Calculated properties

Task: estimate the DFT (r2SCAN) result for tetragonal AuCuIr [P4/nmm, #129].
Answer: interband contribution to ε_2 at 0.5 eV 73, interband contribution to ε_2 at 0.75 eV 67, interband contribution to ε_2 at 1 eV 61, interband contribution to ε_2 at 1.25 eV 61, interband contribution to ε_2 at 1.5 eV 49 and interband contribution to ε_2 at 2 eV 27